Calculated properties

YScPt2 (P4/mmm) / GGA-PBEsol / K0 136 GPa
Cs2CdPb (No. 63) / r²SCAN / K0 11 GPa
Ti5MoRu4 (P4/mmm) / MACE-MPA-0 (machine-learned potential) / K0 209 GPa
Co2VSi2 (No. 139) / HSE (remark: doubtful: a missing or small moment may come from starting with too little spin, or none) / K0 213 GPa
V2CrRh5 (No. 8) / PET-OMat-S (machine-learned potential) / K0 204 GPa
Co7Ga (I4/mmm) / r²SCAN (remark: doubtful) / K0 193 GPa
Sc5OsPd4 (No. 123) / SevenNet-l3i5 (machine-learned potential) / K0 128 GPa
Pt6Mn5Ru (No. 12) / MACE-MPA-0 (machine-learned potential) (remark: not the ground state) / K0 176 GPa